Calculated properties

## Li2CeP2 (#164), temperature: 300, grain: 50, mass of: Ce, mass: 232.0
Boltzmann equation in r2SCAN+rVV10, with Ce's mass set to 232 results
directionally averaged κL at 300 K from the r2SCAN phonon BTE with one element's mass altered: 9.23 W/m-K
lattice thermal conductivity along the most conductive direction at 300 K (BTE, r2SCAN, atomic mass of one element changed): 10.75 W/m-K
lowest directional κL at 300 K (r2SCAN, phonon BTE, mass of one element altered): 6.20 W/m-K
κ_lat anisotropy ratio (max/min) at 300 K from the r2SCAN phonon BTE with mass substitution on a single element: 1.74
isotopically pure average lattice thermal conductivity at 300 K (r2SCAN, BTE, one element's mass changed): 9.30 W/m-K
average frequency-normalised phonon broadening at 300 K from Boltzmann transport in r2SCAN with a modified mass for one element: 1.33 %

## B4As3P (#215), temperature: 300, mass of: B, mass: 24.0
Boltzmann equation in r2SCAN, with B's mass set to 24 results
directionally averaged κL at 300 K from the r2SCAN phonon BTE with one element's mass altered: 169.81 W/m-K
lattice thermal conductivity along the most conductive direction at 300 K (BTE, r2SCAN, atomic mass of one element changed): 169.81 W/m-K
lowest directional κL at 300 K (r2SCAN, phonon BTE, mass of one element altered): 169.81 W/m-K
κ_lat anisotropy ratio (max/min) at 300 K from the r2SCAN phonon BTE with mass substitution on a single element: 1.00
isotopically pure average lattice thermal conductivity at 300 K (r2SCAN, BTE, one element's mass changed): 183.34 W/m-K
average frequency-normalised phonon broadening at 300 K from Boltzmann transport in r2SCAN with a modified mass for one element: 0.14 %

## GaAl(BO3)2 (#148), temperature: 300, mass of: Ga, mass: 27.0
Boltzmann equation in r2SCAN, with Ga's mass set to 27 results
directionally averaged κL at 300 K from the r2SCAN phonon BTE with one element's mass altered: 33.79 W/m-K
lattice thermal conductivity along the most conductive direction at 300 K (BTE, r2SCAN, atomic mass of one element changed): 34.65 W/m-K
lowest directional κL at 300 K (r2SCAN, phonon BTE, mass of one element altered): 32.08 W/m-K
κ_lat anisotropy ratio (max/min) at 300 K from the r2SCAN phonon BTE with mass substitution on a single element: 1.08
isotopically pure average lattice thermal conductivity at 300 K (r2SCAN, BTE, one element's mass changed): 34.38 W/m-K
average frequency-normalised phonon broadening at 300 K from Boltzmann transport in r2SCAN with a modified mass for one element: 0.66 %

## Al2SiO5 (#141), temperature: 300, mass of: O, mass: 8.0
Boltzmann equation in r2SCAN, with O's mass set to 8 results
directionally averaged κL at 300 K from the r2SCAN phonon BTE with one element's mass altered: 22.45 W/m-K
lattice thermal conductivity along the most conductive direction at 300 K (BTE, r2SCAN, atomic mass of one element changed): 28.18 W/m-K
lowest directional κL at 300 K (r2SCAN, phonon BTE, mass of one element altered): 10.99 W/m-K
κ_lat anisotropy ratio (max/min) at 300 K from the r2SCAN phonon BTE with mass substitution on a single element: 2.56
isotopically pure average lattice thermal conductivity at 300 K (r2SCAN, BTE, one element's mass changed): 22.49 W/m-K
average frequency-normalised phonon broadening at 300 K from Boltzmann transport in r2SCAN with a modified mass for one element: 1.56 %

## Bi2Al4O9 (#55), temperature: 300, mass of: Bi, mass: 27.0
Boltzmann equation in r2SCAN, with Bi's mass set to 27 results
directionally averaged κL at 300 K from the r2SCAN phonon BTE with one element's mass altered: 11.57 W/m-K
lattice thermal conductivity along the most conductive direction at 300 K (BTE, r2SCAN, atomic mass of one element changed): 13.98 W/m-K
lowest directional κL at 300 K (r2SCAN, phonon BTE, mass of one element altered): 9.67 W/m-K
κ_lat anisotropy ratio (max/min) at 300 K from the r2SCAN phonon BTE with mass substitution on a single element: 1.45
isotopically pure average lattice thermal conductivity at 300 K (r2SCAN, BTE, one element's mass changed): 11.66 W/m-K
average frequency-normalised phonon broadening at 300 K from Boltzmann transport in r2SCAN with a modified mass for one element: 1.05 %

## Y2Sc4O9 (#185), temperature: 300, mass of: Y, mass: 45.0
Boltzmann equation in r2SCAN, with Y's mass set to 45 results
directionally averaged κL at 300 K from the r2SCAN phonon BTE with one element's mass altered: 8.40 W/m-K
lattice thermal conductivity along the most conductive direction at 300 K (BTE, r2SCAN, atomic mass of one element changed): 8.75 W/m-K
lowest directional κL at 300 K (r2SCAN, phonon BTE, mass of one element altered): 7.70 W/m-K
κ_lat anisotropy ratio (max/min) at 300 K from the r2SCAN phonon BTE with mass substitution on a single element: 1.14
isotopically pure average lattice thermal conductivity at 300 K (r2SCAN, BTE, one element's mass changed): 8.40 W/m-K
average frequency-normalised phonon broadening at 300 K from Boltzmann transport in r2SCAN with a modified mass for one element: 1.84 %

## YTiSbO6 (Pna21), temperature: 300, mass of: Y, mass: 175.0
Boltzmann equation in r2SCAN, with Y's mass set to 175 results
directionally averaged κL at 300 K from the r2SCAN phonon BTE with one element's mass altered: 8.28 W/m-K
lattice thermal conductivity along the most conductive direction at 300 K (BTE, r2SCAN, atomic mass of one element changed): 10.19 W/m-K
lowest directional κL at 300 K (r2SCAN, phonon BTE, mass of one element altered): 6.74 W/m-K
κ_lat anisotropy ratio (max/min) at 300 K from the r2SCAN phonon BTE with mass substitution on a single element: 1.51
isotopically pure average lattice thermal conductivity at 300 K (r2SCAN, BTE, one element's mass changed): 8.34 W/m-K
average frequency-normalised phonon broadening at 300 K from Boltzmann transport in r2SCAN with a modified mass for one element: 1.26 %

## delafossite copper gallium oxide, temperature: 300, mass of: Ga, mass: 114.8
Boltzmann equation in r2SCAN, with Ga's mass set to 114.8 results
directionally averaged κL at 300 K from the r2SCAN phonon BTE with one element's mass altered: 27.31 W/m-K
lattice thermal conductivity along the most conductive direction at 300 K (BTE, r2SCAN, atomic mass of one element changed): 38.72 W/m-K
lowest directional κL at 300 K (r2SCAN, phonon BTE, mass of one element altered): 21.61 W/m-K
κ_lat anisotropy ratio (max/min) at 300 K from the r2SCAN phonon BTE with mass substitution on a single element: 1.79
isotopically pure average lattice thermal conductivity at 300 K (r2SCAN, BTE, one element's mass changed): 27.89 W/m-K
average frequency-normalised phonon broadening at 300 K from Boltzmann transport in r2SCAN with a modified mass for one element: 1.56 %

## CuAgAsP3 (#14), temperature: 300, mass of: Ag, mass: 6.9
Boltzmann equation in r2SCAN+rVV10, with Ag's mass set to 6.9 results
directionally averaged κL at 300 K from the r2SCAN phonon BTE with one element's mass altered: 3.71 W/m-K
lattice thermal conductivity along the most conductive direction at 300 K (BTE, r2SCAN, atomic mass of one element changed): 4.05 W/m-K
lowest directional κL at 300 K (r2SCAN, phonon BTE, mass of one element altered): 3.09 W/m-K
κ_lat anisotropy ratio (max/min) at 300 K from the r2SCAN phonon BTE with mass substitution on a single element: 1.31
isotopically pure average lattice thermal conductivity at 300 K (r2SCAN, BTE, one element's mass changed): 3.72 W/m-K
average frequency-normalised phonon broadening at 300 K from Boltzmann transport in r2SCAN with a modified mass for one element: 2.12 %

## spinel MgRh2O4, temperature: 300, mass of: Rh, mass: 58.9
Boltzmann equation in r2SCAN, with Rh's mass set to 58.9 results
directionally averaged κL at 300 K from the r2SCAN phonon BTE with one element's mass altered: 59.45 W/m-K
lattice thermal conductivity along the most conductive direction at 300 K (BTE, r2SCAN, atomic mass of one element changed): 59.45 W/m-K
lowest directional κL at 300 K (r2SCAN, phonon BTE, mass of one element altered): 59.45 W/m-K
κ_lat anisotropy ratio (max/min) at 300 K from the r2SCAN phonon BTE with mass substitution on a single element: 1.00
isotopically pure average lattice thermal conductivity at 300 K (r2SCAN, BTE, one element's mass changed): 60.21 W/m-K
average frequency-normalised phonon broadening at 300 K from Boltzmann transport in r2SCAN with a modified mass for one element: 0.42 %

## Zn2InPS2 (Imm2), temperature: 300, mass of: Zn, mass: 112.4
Boltzmann equation in r2SCAN+rVV10, with Zn's mass set to 112.4 results
directionally averaged κL at 300 K from the r2SCAN phonon BTE with one element's mass altered: 17.89 W/m-K
lattice thermal conductivity along the most conductive direction at 300 K (BTE, r2SCAN, atomic mass of one element changed): 19.39 W/m-K
lowest directional κL at 300 K (r2SCAN, phonon BTE, mass of one element altered): 17.10 W/m-K
κ_lat anisotropy ratio (max/min) at 300 K from the r2SCAN phonon BTE with mass substitution on a single element: 1.13
isotopically pure average lattice thermal conductivity at 300 K (r2SCAN, BTE, one element's mass changed): 18.85 W/m-K
average frequency-normalised phonon broadening at 300 K from Boltzmann transport in r2SCAN with a modified mass for one element: 0.70 %

## barium aluminum niobate (#225), temperature: 300, mass of: Ba, mass: 87.6
Boltzmann equation in r2SCAN, with Ba's mass set to 87.6 results
directionally averaged κL at 300 K from the r2SCAN phonon BTE with one element's mass altered: 9.00 W/m-K
lattice thermal conductivity along the most conductive direction at 300 K (BTE, r2SCAN, atomic mass of one element changed): 9.00 W/m-K
lowest directional κL at 300 K (r2SCAN, phonon BTE, mass of one element altered): 9.00 W/m-K
κ_lat anisotropy ratio (max/min) at 300 K from the r2SCAN phonon BTE with mass substitution on a single element: 1.00
isotopically pure average lattice thermal conductivity at 300 K (r2SCAN, BTE, one element's mass changed): 9.03 W/m-K
average frequency-normalised phonon broadening at 300 K from Boltzmann transport in r2SCAN with a modified mass for one element: 1.98 %

## PdGe2O6 (#136), temperature: 300, grain: 20, mass of: Pd, mass: 54.9
Boltzmann equation in r2SCAN, with Pd's mass set to 54.9 results
directionally averaged κL at 300 K from the r2SCAN phonon BTE with one element's mass altered: 33.53 W/m-K
lattice thermal conductivity along the most conductive direction at 300 K (BTE, r2SCAN, atomic mass of one element changed): 40.33 W/m-K
lowest directional κL at 300 K (r2SCAN, phonon BTE, mass of one element altered): 30.13 W/m-K
κ_lat anisotropy ratio (max/min) at 300 K from the r2SCAN phonon BTE with mass substitution on a single element: 1.34
isotopically pure average lattice thermal conductivity at 300 K (r2SCAN, BTE, one element's mass changed): 35.32 W/m-K
average frequency-normalised phonon broadening at 300 K from Boltzmann transport in r2SCAN with a modified mass for one element: 0.72 %

## BeGeN2 (#33), temperature: 300, mass of: Be, mass: 65.4
Boltzmann equation in r2SCAN, with Be's mass set to 65.4 results
directionally averaged κL at 300 K from the r2SCAN phonon BTE with one element's mass altered: 56.68 W/m-K
lattice thermal conductivity along the most conductive direction at 300 K (BTE, r2SCAN, atomic mass of one element changed): 57.94 W/m-K
lowest directional κL at 300 K (r2SCAN, phonon BTE, mass of one element altered): 54.45 W/m-K
κ_lat anisotropy ratio (max/min) at 300 K from the r2SCAN phonon BTE with mass substitution on a single element: 1.06
isotopically pure average lattice thermal conductivity at 300 K (r2SCAN, BTE, one element's mass changed): 59.42 W/m-K
average frequency-normalised phonon broadening at 300 K from Boltzmann transport in r2SCAN with a modified mass for one element: 0.54 %

## Pt3HfO8 (#10), temperature: 300, mass of: O, mass: 40.0
Boltzmann equation in r2SCAN, with O's mass set to 40 results
directionally averaged κL at 300 K from the r2SCAN phonon BTE with one element's mass altered: 27.46 W/m-K
lattice thermal conductivity along the most conductive direction at 300 K (BTE, r2SCAN, atomic mass of one element changed): 53.41 W/m-K
lowest directional κL at 300 K (r2SCAN, phonon BTE, mass of one element altered): 8.09 W/m-K
κ_lat anisotropy ratio (max/min) at 300 K from the r2SCAN phonon BTE with mass substitution on a single element: 6.60
isotopically pure average lattice thermal conductivity at 300 K (r2SCAN, BTE, one element's mass changed): 27.63 W/m-K
average frequency-normalised phonon broadening at 300 K from Boltzmann transport in r2SCAN with a modified mass for one element: 0.57 %

## gallium antimonate (#14), temperature: 300, mass of: Sb, mass: 69.7
Boltzmann equation in r2SCAN, with Sb's mass set to 69.7 results
directionally averaged κL at 300 K from the r2SCAN phonon BTE with one element's mass altered: 19.44 W/m-K
lattice thermal conductivity along the most conductive direction at 300 K (BTE, r2SCAN, atomic mass of one element changed): 25.59 W/m-K
lowest directional κL at 300 K (r2SCAN, phonon BTE, mass of one element altered): 15.99 W/m-K
κ_lat anisotropy ratio (max/min) at 300 K from the r2SCAN phonon BTE with mass substitution on a single element: 1.60
isotopically pure average lattice thermal conductivity at 300 K (r2SCAN, BTE, one element's mass changed): 19.63 W/m-K
average frequency-normalised phonon broadening at 300 K from Boltzmann transport in r2SCAN with a modified mass for one element: 1.08 %